{"formula": "ordered Hf0.5Zr0.5O2", "sg": "No. 65", "case": "point defect Sc_Zr", "xc": "DD-RSH-CAM", "remark": "this method missed its lab check on levels", "no-phonon line energy for electron trapping by the defect in charge state 0 [eV]": 5.13, "reorganisation energy λ for electron capture by a centre of charge 0 [eV]": 1.64, "mean phonon energy ħω for electron capture at q = 0 [meV]": 50, "lower-bound estimate of the Huang–Rhys parameter S for electron trapping in charge state 0": 32.8, "classical barrier height Eb for radiationless electron capture at defect charge 0 [eV]": 1.85, "emission peak energy for radiative electron capture in charge state 0 [eV]": 3.49}
{"formula": "Al8Mo3", "sg": "C2/m", "case": "interstitial N, cell with β = 101°", "xc": "r2SCAN meta-GGA", "remark": "not checked against measurements", "relative formation energy of N (most stable site = 0) under extreme Al-rich conditions, at which a native defect forms at no energy cost [eV]": 0.30}
{"formula": "Ru(0001) covered by a quarter monolayer of hcp-hollow O in a (2×2) structure", "case": "band of the symmetric Ru-F stretch of F bonded to two Ru (one mode per cell) at the reacting site after the step WF6 → WF5* + F*, lateral cell size 1.0 nm²", "xc": "rev-vdW-DF2", "remark": "not checked against measurements; the product may have lower forms", "surface-normal component of the infrared intensity per cell [km/mol]": 3.5}
{"formula": "elementary step Ir(CH2CHCH2)3* → Ir(CH2CHCH2)2* + CH2CHCH2* on Ir(211) at an H precoverage of 5.5 nm⁻²", "case": "simulation cell of 1.82 nm² in the surface plane", "xc": "rev-vdW-DF2", "remark": "this method missed its lab check on clean surfaces' barriers", "activation energy from the adsorbed reactant [eV]": 0.27, "ΔEa,app (covered − clean), with gas-phase reference states [eV]": 1.96}
{"formula": "Hf0.5Zr0.5O2 on SiO2 (both amorphous)", "case": "Si atom (bonded to 4 O at 1.58 to 1.70 Å; 2.3 Å from the defect's centre; 0.9 Å into the amorphous SiO2 from the interface) at interstitial H (charge +1; 1.7 Å into the amorphous SiO2 from the interface) in a stack", "xc": "PBEsol ΔSCF on HSE06 geometries", "remark": "atoms' shifts narrowly missed their lab check; one small model of the interface; the frozen core made Si's shifts 12% too large in test molecules", "Si 2p core-level shift relative to the same atom in the defect-free structure [eV]": 0.96, "initial-state component of the Si 2p CLS vs. the same atom in the defect-free cell [eV]": 0.90, "Si 2p ΔBE, final-state part (with defect minus without, same atom) [eV]": 0.06}
{"formula": "amorphous Ga-Zn-O with Ga:Zn = 5:1", "case": "Ga atom (neighbours O at 1.82, 1.86 and 1.88 Å; H at 1.55 Å; nearest metal Ga at 3.14 Å; 1.55 Å from the defect) at an O vacancy holding one H (charge +1; as H on metal; the missing O was bonded to 3 Ga; nearest metals Ga at 1.8 Å, Ga at 2.3 Å, Ga at 3.1 Å, Zn at 3.1 Å and Ga at 3.5 Å)", "xc": "LAK on r2SCAN geometries", "remark": "such values missed their lab check; a learned potential made the glass", "NQCC C_Q for Ga-71 [MHz]": -24.1, "quadrupole asymmetry parameter η": 0.19}
{"formula": "free-standing (101) slab of polar orthorhombic (Pca21) ZrO2 with 8 cation layers", "case": "Ps along c, 1×2 surface mesh, O²⁻ added to and removed from the positive and negative faces respectively, 1 each per 74 Å² cell", "xc": "LDA on r2SCAN+rVV10 geometries", "remark": "not checked against measurements", "E_vac(P+ face) − E_vac(P− face) [eV]": 0.19}
{"formula": "OH on Se's site in free-standing monolayer GeSe (puckered)", "xc": "HSE06 hybrid DFT", "remark": "one charge is never the lowest in HSE06 (negative U); such values missed their lab check", "trap level Et − Ev (0/+1) [eV]": 0.93, "trap depth Ec − Et (0/+1) [eV]": 0.98, "defect level ε(+1/0) with respect to the vacuum level [eV]": -4.18, "trap level Et − Ev (-1/0) [eV]": 0.80, "trap depth Ec − Et (-1/0) [eV]": 1.11, "defect level ε(0/-1) with respect to the vacuum level [eV]": -4.32}
{"formula": "Si-N bond breaking by H2PO4⁻(aq) in SiCN modeled as a Si(CH3)3-NHSiH3 cluster", "case": "3 extra explicit H2O, [etchant] = 1 M, direct route, no adduct", "xc": "ωB97M-V/SMD//B3LYP-D4", "remark": "this method missed its lab check; the change with temperature is unreliable; ωB97M-V's Si-N barriers are far below those from measured etch rates", "largest free energy barrier at 80 °C measured from the reactants or any preceding minimum [kJ/mol]": 95.2, "log10 of the per-bond transition state theory rate in s⁻¹ at 80 °C in 1 M etchant": -1.2, "largest free energy barrier at 160 °C measured from the reactants or any preceding minimum [kJ/mol]": 110.7, "log10 of the per-bond transition state theory rate in s⁻¹ at 160 °C in 1 M etchant": -0.4}
{"formula": "CH3CH(CH2)CH3 adsorbed on Al-terminated θ-CuAl2(001) precovered with 8.2 N per nm²", "case": "1.46 nm² cell", "xc": "optB88-vdW//rev-vdW-DF2", "remark": "the same calculation in rev-vdW-DF2 missed its lab check on clean surfaces; the surface itself rearranges; the layer rearranges into a higher form than its reference, and a lower one may exist; the layer has a lower arrangement that the search missed; the search may have missed a lower arrangement of the layer; may include a further rebuilding of the surface", "formation energy w.r.t. CH4(g) + H2(g) [eV]": 1.74, "coverage-induced change in adsorption energy from the clean surface (positive if weaker) [eV]": -0.13}
{"formula": "β-silicon nitride", "case": "(C_N + Si_N) complex, +1 charge state, spin-1/2, at N sites with 3 and 3 Si neighbors at average distances of 1.73 and 1.73 Å respectively, near-C1 symmetry", "xc": "HSE06 hybrid DFT", "remark": "this charge is never the stable one", "total net spin on carbon atoms [electrons]": 0.00, "total net spin on nitrogen atoms [electrons]": 0.39, "total net spin on silicon atoms [electrons]": 0.60}
{"formula": "amorphous In-Ga-Zn oxide (In:Ga:Zn = 1:3:6)", "case": "Ga atom (bonded to 5 O at 1.85 to 2.05 Å), defect-free, quenched sample 5", "xc": "r2SCAN with semicore states", "remark": "such values missed their lab check; a learned potential made the glass", "NQCC C_Q for Ga-71 [MHz]": -11.8}
{"formula": "InGaZnO4 (IGZO)", "sg": "No. 10", "case": "(Sn_Ga + F_i) complex, ordered-cation model, N↑ − N↓ equivalent to 1 μB at q = +1 and 0 μB at q = 0", "xc": "HISS", "remark": "this method missed its lab check", "trap level Et − Ev (0/+1) [eV]": 1.12, "trap depth Ec − Et (0/+1) [eV]": 2.93}
{"formula": "O-vacancy defect close to the Al2O3-on-InAs(001) interface (InAs termination: In)", "case": "1.1 Å into the amorphous Al2O3 from interface 2, the lower cation-terminated (001) face of InAs against Al2O3, at a site bonded to 2 Al + 1 In", "xc": "TASK", "remark": "one site in one model; one charge is only metastable; not converged with the cell's size; a lower structure may be missing; the same calculation in HSE06 missed its lab check", "ε(+2/+1) − E_VBM, InAs [eV]": 1.05, "ε(+2/0) − E_VBM, InAs [eV]": 0.74}
{"formula": "adsorbed SiH2Cl2 on the Si-terminated (111) surface of NiSi2 at a preadsorbed Si coverage of 15.6 atoms nm⁻²", "case": "simulation cell of 1.15 nm² in the surface plane", "xc": "r2SCAN+rVV10//rev-vdW-DF2", "remark": "the same calculation in rev-vdW-DF2 missed its lab check on clean surfaces", "energy of adsorption (negative = exothermic) [eV]": -0.32, "coverage-induced change in adsorption energy from the clean surface (positive if weaker) [eV]": 0.04}
{"formula": "alpha-Al2O3", "sg": "R-3c", "case": "As on Al's site, net spin 0 μB at charge 0 and 1 μB at charge -1", "xc": "DD-r2SCAN + one-dimensional multiphonon theory with HSE06 coupling", "remark": "from an extrapolated curve; depends on where the coupling is taken; such values missed their lab check badly, and real capture can be far faster", "direct non-radiative multiphonon capture cross-section for electrons at 300 K, defect initially in charge state 0 [cm²]": 7.4e-15}
{"formula": "reaction TaI5* → TaI4* + I* on Al-terminated Al3Ta(110) precovered with 3.6 CH3CH(CH2)CH3 per nm²", "case": "simulation cell of 1.4 nm² in the surface plane", "xc": "harmonic transition-state theory on RPBE//rev-vdW-DF2", "remark": "the layer rearranges into a higher form than its reference, and a lower one may exist; any barrier to entering the layer is left out; may be too fast, as any rise to the separated fragments isn't counted", "log10 of the reactive sticking coefficient at 300 °C, neglecting site blocking by the layer": -19.0}
{"formula": "elementary step (CH3)3CNH2* → CH3C(CH2)(CH3)NH2* + H* on I-covered Mo(110) with 5.3 preadsorbed I atoms per nm²", "case": "simulation cell of 1.12 nm² in the surface plane", "xc": "harmonic transition-state theory on optB88-vdW//rev-vdW-DF2", "remark": "the same calculation in rev-vdW-DF2 missed its lab check on clean surfaces' barriers; any barrier to entering the layer is left out; may be too fast, as any rise to the separated fragments isn't counted", "log10 of the reactive sticking coefficient at 300 °C, neglecting site blocking by the layer": -7.1}
{"formula": "Ta2N (ditantalum nitride)", "sg": "No. 162", "case": "point defect S_i, another low-energy site, S coordinated by 6 Ta and 1 N, host N displaced off its lattice sites, 2.07 Å from the nearest ideal Ta site", "xc": "r2SCAN meta-GGA", "remark": "rough, from a coarse k-mesh", "V_rel [Å³]": 13.3}
{"formula": "NbSi2 (niobium disilicide)", "sg": "No. 180", "case": "Zn interstitial migration", "xc": "optB86b-vdW on r2SCAN geometries", "remark": "not checked against measurements", "activation energy for migration in the [100] direction [eV]": 0.73, "3D migration barrier [eV]": 1.10, "solution energy at the highest saddle point, relative to bulk Zn [eV]": 3.99}
{"formula": "Si-substituted 2H-MoSe2 (P63/mmc, 2.08% of Se replaced, N_Si = 6.7×10²⁰ cm⁻³)", "case": "bulk layered compound, periodic impurities in the neutral charge state, lattice vectors from r2SCAN+rVV10 before doping, SOC off", "xc": "HSE06 on r2SCAN+rVV10 geometries", "remark": "not checked against measurements", "doping-induced shift of the lowest level of the split conduction band edge [eV]": -0.048, "Bloch spectral weight of the lowest-lying level of the split CB edge [%]": 37, "doping-induced shift of the second-lowest level of the split conduction band edge [eV]": 0.042, "spectral weight of the first excited sublevel of the split conduction band minimum (CBM) [%]": 48}
{"formula": "HfO2", "sg": "Pca21", "case": "Zr on Hf's site next to a vacancy of O, charge -1, spin 1/2, on the O site with 4 Hf at a mean 2.18 Å, about C1 symmetry, nucleus: Zr with 6 O at 2.10 to 2.42 Å, part of the defect and with the most spin", "xc": "HSE06 hybrid DFT", "remark": "not checked against measurements; the electron may be partly the host's own; the sign means little, as η is near 1", "quadrupolar coupling constant of ⁹¹Zr [MHz]": 17.7, "η": 0.94}
{"formula": "the transition state of the gas-phase protolysis Ta(CH3)Cl2F2 + HF → TaCl2F3 + CH4", "case": "singlet path", "xc": "ωB97X-D3(BJ)", "r(H–C) for the bond being formed [Å]": 1.50, "Mayer bond order between the bond-forming H and C atoms": 0.29}
{"formula": "GaAs (110) surface, bare before adsorption, with 11.8 × 10¹⁴ Cl atoms/cm² adsorbed", "case": "lateral cell area of 1.35 nm²", "xc": "r2SCAN+rVV10", "remark": "a rebuilt layer, which a real surface needn't reach; from a provisional projection", "initial mean ICOHP of the Ga–As back bonds that survive modification, for surface Ga that ends up lifted and bonded to 3 added Cl [eV]": -5.55, "post-modification average ICOHP of the intact back-bonds to As from a raised surface Ga coordinated to 3 added Cl [eV]": -5.17}
{"formula": "subsurface interstitial H under the Mo/Si-terminated tetragonal MoSi2(110) surface", "case": "5 H adatoms per cell (9.3 nm⁻²), the most weakly bound one moved to its preferred site between 2.15 and 4.3 Å deep while the rest remain adsorbed", "xc": "r2SCAN+rVV10 on rescaled rev-vdW-DF2 geometries", "remark": "the same calculation in rev-vdW-DF2 missed its lab check on pure metals; reference state: metastable, as a structure with two adatoms bonded lies lower", "ΔE vs. H(ads) [eV]": 1.31}
{"formula": "single Ni adatom on the Al(100) surface", "xc": "transition-state theory on r2SCAN+rVV10", "remark": "this method missed its lab check on barriers; the adatom is metastable, as it's lower once it enters or rearranges the surface; the prefactor is assumed, and may be tenfold off", "hop frequency per pathway in the easiest direction at 25 °C [s⁻¹]": 1.9e+06, "hop frequency per pathway in the easiest direction at 100 °C [s⁻¹]": 4.9e+07, "hop frequency per pathway in the easiest direction at 250 °C [s⁻¹]": 2.1e+09, "hop frequency per pathway in the easiest direction at 400 °C [s⁻¹]": 1.8e+10}
{"formula": "polar orthorhombic (Pca21) HfO2 with Nd on 6.25% of the cation sites and compensating vacancies on 1.56% of the O sites", "case": "(111) film at +2% biaxial strain, one quasi-random Hf30Nd2O63 cell, uniform polarization reversal with oxygen crossing the cation planes, through Pbcm", "xc": "r2SCAN meta-GGA", "remark": "not checked against measurements", "ΔEsw (switching barrier) [meV per formula unit]": 175.8, "energy of the polarization-reversed state with respect to the starting state, for a fixed dopant arrangement [meV per formula unit]": 0.0, "spontaneous polarisation along c, taken as half the switched charge [μC/cm²]": 72.0}
{"formula": "4H-silicon carbide", "case": "(Mg_Si + Ti_Si) complex, 4H polytype, charge -2, on the Si site with 4 C at 1.88 to 1.89 Å, atom: C with 2 Si at 1.80 to 1.81 Å, 1 Ti at 1.91 Å and 1 Mg at 2.09 Å, 1.9 Å from the defect", "xc": "HSE06 ΔSCF on r2SCAN geometries", "remark": "such values missed their lab check", "C 1s core-level shift relative to the same site in the perfect crystal [eV]": -2.20, "C 1s XPS chemical shift vs. the mean of all carbon sites in the defect-free crystal [eV]": -2.23}
{"formula": "Al(CH3CH(CH2)CH3)2(Me-AMD) adsorbed on the Al/Ir-terminated IrAl(110) surface", "case": "Me-amd: N,N'-dimethylacetamidinate", "xc": "detailed balance with unit sticking on rev-vdW-DF2", "remark": "this method missed its lab check on binding energies", "log10(kd/s⁻¹) for desorption at 200 °C": -2.9, "log10(kd/s⁻¹) for desorption at 300 °C": 1.3}
{"formula": "amorphous In-Zn oxide (In:Zn = 1:5)", "case": "O atom (bonded to 3 Zn; 2.60 Å from the defect) at interstitial H (charge -1; as H on metal; nearest metals Zn at 1.7 Å, Zn at 1.7 Å, Zn at 2.9 Å, Zn at 3.1 Å and Zn at 3.2 Å)", "xc": "HSE06 on r2SCAN geometries", "remark": "such values missed their lab check; a learned potential made the glass; usually not the lowest form at this charge", "¹⁷O QCC (C_Q) [MHz]": 4.63}
{"formula": "amorphous mixed oxide of indium, gallium and zinc in the atomic proportions 2:3:1", "case": "Ga atom (bonded to 4 O; 3.66 Å from the defect) at an O vacancy with one H 2.1 Å away (charge -1; as H on metal; the missing O was bonded to 1 In and 2 Ga; the metals nearest to the vacant site are Ga at 1.6 Å, Ga at 1.6 Å, In at 2.3 Å, Ga at 3.5 Å and Ga at 3.8 Å)", "xc": "HSE06 on r2SCAN geometries", "remark": "such values missed their lab check; a learned potential made the glass; metals trap two of the electrons, and in HSE06 such forms are almost never as stable as charge +1", "NQCC C_Q for Ga-71 [MHz]": 16.9}
{"formula": "initially clean Cu(100) after adsorption of 11.8 S atoms per nm²", "case": "reaction H2S(g) → S(surface) + H2(g), lateral cell area of 1.01 nm²", "xc": "r2SCAN+rVV10", "remark": "this method missed its lab check; a rebuilt layer, which a real surface needn't reach", "mean energy change of the reaction on going from zero to this coverage [eV]": -1.02}